Simulation summary

BaRh2Zn3 (P6/mmm) / r²SCAN / bulk modulus B 93 GPa
Mo6SiZn (Pm-3) / r²SCAN / bulk modulus B 252 GPa
CdMgY (P-62m) / r²SCAN / bulk modulus B 55 GPa
O4PbSi (P3121) / r²SCAN / bulk modulus B 25 GPa
CaSn4Te5 (Immm) / r2SCAN+rVV10 / bulk modulus B 46 GPa
AcCaHg2 (Fm-3m) / r2SCAN+rVV10 / bulk modulus B 50 GPa
CrLaOSe2 (Pnma) / r²SCAN / bulk modulus B 83 GPa
CuMg6Rh5 (Immm) / r²SCAN / bulk modulus B 119 GPa